r²SCAN gives CmW4C4 [I4/m] a density of 14.98 g cm⁻³, an energy relative to competing phases of 61 meV/atom, a cohesive energy of 7.49 eV per atom and a DOS at the Fermi level of 0.46 per eV per atom.

r²SCAN gives Cs1 Li2 Mn3 Sn3 [No. 65] a density of 3.30 g cm⁻³, a cohesive energy of 2.17 eV per atom and a DOS at the Fermi level of 0.441 per eV per atom.

r²SCAN predicts that Cs2MgSiO4 [I-4] has a density of 4.58 g cm⁻³, an energy relative to competing phases of -25 meV/atom and a cohesive energy of 5.01 eV per atom.

r2SCAN+rVV10 gives I3 Zr1 [No. 59] a density of 5.11 g cm⁻³, an energy relative to competing phases of -58 meV/atom and a cohesive energy of 3.70 eV per atom. When I3 Zr1 (hexagonal, P63/mcm) is measured, the density is 5.18 g/cm³.

r2SCAN+rVV10 predicts that RbOH·3H₂O [No. 8] has a density of 2.40 g cm⁻³, an energy relative to competing phases of 30 meV/atom and a cohesive energy of 3.56 eV per atom.

r2SCAN+D4 predicts that LiGeI3 [P3m1] has a density of 4.38 g cm⁻³ and an energy relative to competing phases of 47 meV/atom.

r²SCAN predicts that Sn2GeO6 [P42/mnm] has a density of 6.74 g cm⁻³, an energy relative to competing phases of 28 meV/atom and a cohesive energy of 4.87 eV per atom.

r²SCAN gives Cs3As [P63/mmc] a density of 4.03 g cm⁻³, an energy relative to competing phases of 6 meV/atom and a cohesive energy of 1.64 eV per atom.